Computed values

We ran HSE06 on tetragonal ZnPdLa2As2O2 (space group P-4m2) ((110) in-plane biaxial strain of +1.6%) and found that its average volume per atom is 19.2 Å³ per atom.
When rhombohedral YOH (space group R-3m) is calculated with MACE-MPA-0 (machine-learned potential), the average volume per atom is 12.8 Å³ per atom.
When Cd2HgSSe2 (space group Cmc21) is calculated with PET-MAD-S 1.6 (machine-learned potential), the average volume per atom is 27.9 Å³ per atom.
We ran PBEsol on orthorhombic TiHf3CN3 (space group Immm) and found that its average volume per atom is 11.1 Å³ per atom.